Formula, Case, Functional, Remark, Result
bare Mo(110), "H2 adsorbed on a full inhibitor layer of HCOOH (bound by HCOOH → CHO2* + ½ H2; 7.2 per nm²), 1.54 nm² cell", transition-state theory on r2SCAN+rVV10, this method missed its lab check on layers' densities and losses, log10 of the molecular desorption rate constant in s⁻¹ at 350 °C 13.1; log10 of the molecular desorption rate constant in s⁻¹ at 450 °C 13.0
clean TiN (100) facet, "H2 adsorbed on a full inhibitor layer of 1,2,4-triazole (bound by triazole → C2H2N3* + ½ H2; 5.6 per nm²), 1.78 nm² cell", transition-state theory on rev-vdW-DF2//r2SCAN+rVV10, r2SCAN+rVV10 missed its lab check on layers' densities and losses, log10 of the molecular desorption rate constant in s⁻¹ at 350 °C 13.0; log10 of the molecular desorption rate constant in s⁻¹ at 450 °C 12.9
amorphous HfO2 with 6.7×10¹⁴ OH/cm², "tetrakis(dimethylamido)hafnium adsorbed on a full inhibitor layer of p-toluidine (bound by toluidine + OH* → C7H8N* + H2O; 4.2 per nm²), 1.19 nm² cell", transition-state theory on optB88-vdW//r2SCAN+rVV10, not checked against measurements; one patch of a glass that a learned potential made; with estimated vibrations, log10 of the molecular desorption rate constant in s⁻¹ at 150 °C 9.5; log10 of the molecular desorption rate constant in s⁻¹ at 250 °C 11.4; log10 of the molecular desorption rate constant in s⁻¹ at 350 °C 12.6
amorphous SiO2 with 4.1×10¹⁴ OH/cm², "Co(CO)3(NO) adsorbed on a full inhibitor layer of (dimethylamino)trimethylsilane (bound by SiMe3(NMe2) + H* → SiC3H9* + C2H7N; 2.8 per nm²), 1.45 nm² cell", transition-state theory on optB88-vdW//r2SCAN+rVV10, not checked against measurements; one patch of a glass that a learned potential made; the slab has a lower form; with estimated vibrations, log10 of the molecular desorption rate constant in s⁻¹ at 150 °C 10.5; log10 of the molecular desorption rate constant in s⁻¹ at 250 °C 11.7; log10 of the molecular desorption rate constant in s⁻¹ at 350 °C 12.5
"Si0.5Ge0.5(100)-(2×1), with one H on each dimer atom", "B2H6 adsorbed, 1.22 nm² cell", transition-state theory on optB88-vdW//r2SCAN+rVV10, not checked against measurements; one random arrangement of the alloy, log10 of the molecular desorption rate constant in s⁻¹ at 150 °C 12.3; log10 of the molecular desorption rate constant in s⁻¹ at 250 °C 12.7; log10 of the molecular desorption rate constant in s⁻¹ at 350 °C 12.9; log10 of the molecular desorption rate constant in s⁻¹ at 450 °C 13.1
bare Ru(0001), "dicarbonyl(cyclopentadienyl)cobalt adsorbed on a full inhibitor layer of acetic acid (bound by AcOH → C2H3O2* + ½ H2; 7.6 per nm²), 1.57 nm² cell", transition-state theory on r2SCAN+rVV10, not checked against measurements; with estimated vibrations, log10 of the molecular desorption rate constant in s⁻¹ at 150 °C 12.8
clean (111) facet of Cu, "tricarbonyl(trimethylenemethane)ruthenium adsorbed on a full inhibitor layer of thiophene (bound by thiophene → C4H3S* + ½ H2; 4.7 per nm²), less one molecule per cell,, 1.48 nm² cell", transition-state theory on optB88-vdW//r2SCAN+rVV10, "not checked against measurements; the inhibitors move aside, over an unknown barrier; with estimated vibrations", log10 of the molecular desorption rate constant in s⁻¹ at 150 °C 8.3; log10 of the molecular desorption rate constant in s⁻¹ at 250 °C 10.1; log10 of the molecular desorption rate constant in s⁻¹ at 350 °C 11.3